Calculations on BaCd2Zn2Se4S [P-4m2] (wavelength: 355, thickness: 2000, diameter: 80, bias: 5, gap: HSE06, bands: semilocal) with HSE06, with r2SCAN's spin-orbit correction yield a theoretical bandgap of the photodiode absorber of 2.23 eV.

With HSE, we obtain for Bi2MnFeO6 [P1] a theoretical band gap of 2.67 eV.

With HSE, we obtain for LiNbO3-type ZnSnO3 [R3c] a theoretical band gap of 3.20 eV. Measurements on it find a band gap of 3.4 eV.

Calculations on OF2 [Aea2] with HSE yield a theoretical band gap of 5.48 eV.